WC gives the point defect La_Sr (next to 12 Al and 4 Sr) in Sr-Ca-Al compound Sr3CaAl8 in No. 156 (1 in 9) an average DOS within approximately ±0.4 eV of the Fermi level of 0.501 states/eV per atom.
r²SCAN+D3(BJ)-ATM predicts that the (100) surface of Ti-Cu compound TiCu8 in No. 139 (7.7 Å film) has a vacuum work function of 4.63 eV.
SevenNet-l3i5 (machine-learned potential) predicts that the point defect Mg_Ag (13-fold site) in Ag-Cu compound Ag2Cu3 in No. 129 (1 in 16) has a ΔE_sub of -0.59 eV.
HSE06 predicts that Zr substituting for Ta in KTaO3 in C2/m (1 in 6) has a calculated widest band gap in the vicinity of the Fermi level of 2.865 eV, a calculated HOMO-LUMO gap of 2.694 eV, a net μ_spin per cell of 1 μ_B and a largest local magnetic moment (spin contribution) of 0.545 μ_B. In the lab, KTaO3 (Pm-3m) shows a band gap of 3.6 eV (n-type).
CHGNet 0.3.0 (machine-learned potential) predicts that LuBiO4 (lutetium bismuth oxide) in No. 88 (remark: doubtful: the cell is unstable against strain in DFT) has a C11 of 206.3 GPa, a C12 of 86.85 GPa, a C13 of 68.11 GPa, a C33 of 194.9 GPa and a C44 of -13.12 GPa.
PBEsol+DMFT predicts that the point defect Ag_Ge in MnK2GeF6 in No. 148 (1 in 4) has a largest long-lived d-shell local moment in the paramagnetic state of 4.891 μ_B and a maximum equal-time d-shell moment of 4.902 μ_B.
r²SCAN+rVV10 gives the (11-20) surface of Zr2AlN in R-3m (8.0 Å film) a vacuum work function of 3.32 eV.
B1WC gives IrAs3 in Im-3 a calculated widest band gap in the vicinity of the Fermi level of 0.901 eV and a calculated HOMO-LUMO gap of 0.901 eV.
PBEsol predicts that Ag substituting for Rh (site 2 of 3) in La2ScRh4Si3 in C222 (1 in 12) has a ΔE_sub of 2.04 eV.
r2SCAN gives Co2Sb2TeS in P21 an E_f of -0.23 eV atom⁻¹.
r2SCAN gives the (11-20) surface of Co-Ag-Cu compound Co2Ag3Cu in No. 156 (5.4 Å film) a net magnetization of 0.64 μB/atom.
r2SCAN predicts that Sn3TiS6Se2 in No. 5 has a unit-cell parameter a of 12.62 Å, a unit-cell edge length b of 7.396 Å and a c lattice constant of 7.396 Å.
PET-OMat-S (machine-learned potential) predicts that the Mg-Tb-Ni compound MgTbNi in No. 63 has a V/N of 21.3 Å³/atom.
WC gives ZnAgPS2O2 in No. 5 a CBM effective mass of 0.30 m_0.
r2SCAN predicts that Hf substituting for Zr in ZrTa2NbN4 in P4mm (1 in 4) has an average DOS within approximately ±0.4 eV of the Fermi level of 0.377 states/eV per atom.
vdW-DF predicts that the point defect Zn_In in PtInF6 (platinum indium fluoride) in No. 12 (1 in 4) has an average DOS within approximately ±0.4 eV of the Fermi level of 0.397 states/eV per atom.
HISS+SOC predicts that the (100) surface of SnHfGe2O8 in No. 65 (9.7 Å film) has an ionization potential of 9.49 eV.
HSE06 gives Cl substituting for Se in CsGaSe2 in C2/c (1 in 16) a calculated widest band gap in the vicinity of the Fermi level of 1.441 eV, a calculated HOMO-LUMO gap of 1.354 eV, a net μ_spin per cell of 1 μ_B and a largest local magnetic moment (spin contribution) of 0.254 μ_B.
r2SCAN gives the (010) surface of RuRhPtAl3 in Amm2 (4.2 Å film) a ⟨d_NN⟩ of 2.563 Å, a film thickness t from the outermost nuclear positions of 2.259 Å and a min. internuclear distance of 2.523 Å.
HSE06 predicts that the (10-10) surface of La3CoGa3Ge2 (lanthanum cobalt gallium germanide) in No. 189 (18.6 Å film) has a net magnetization of 0.12 μB/atom.
HLE17 predicts that BaCuAs in P213 has a calculated widest band gap in the vicinity of the Fermi level of 1.290 eV and a calculated HOMO-LUMO gap of 1.290 eV.
v2-sregTM predicts that the point defect Nb_Ta in D022 tantalum trialuminide (1 in 9) has an average DOS within approximately ±0.4 eV of the Fermi level of 0.175 states/eV per atom.
r2SCAN gives the point defect Sc_Zr^{×} in Sc-Zr-Fe-Bi compound Sc3Zr3FeBi2 in No. 189 (27-atom cell) (remark: doubtful: the cells may differ in a second way, such as a distortion that only some of them made, so their differences needn't come from the stated change) an average DOS within approximately ±0.4 eV of the Fermi level of 0.913 states/eV per atom.
PBEsol gives the point defect V_Pt^{×} (site 3 of 3) in Pt5NiGe4 (platinum nickel germanide) in No. 38 (30-atom cell) an average DOS within approximately ±0.4 eV of the Fermi level of 0.394 states/eV per atom.